Calculated properties

Compound; Space group; Functional; Energy of formation [eV/atom]
La4Mn3O12; P-1; DFT (r2SCAN); -2.95